First-principles data

SevenNet-0 (machine-learned potential) predicts that tetragonal SrTi2ZrO6 (P4/mmm) has a volume of 12 Å³ per atom.